r2SCAN, from the Fermi surface run on GaCo4Mn3 (I4/mmm, no. 139) finished: mean plasma frequency = 2.87 eV
r2SCAN, from the Fermi surface run on Ir4Fe (I4/m, no. 87) finished: mean plasma frequency = 3.68 eV
r2SCAN, from the Fermi surface run on Al5Zn2Ba (Immm, no. 71) finished: mean plasma frequency = 4.52 eV
r2SCAN, from the Fermi surface run on RhMnGe (Pnma, no. 62) finished: mean plasma frequency = 3.08 eV
r2SCAN, from the Fermi surface run on Ag5Al4 (P-1) finished: mean plasma frequency = 5.92 eV
r2SCAN, from the Fermi surface run on Al9Co2Sr (P6/mmm, no. 191) finished: mean plasma frequency = 3.37 eV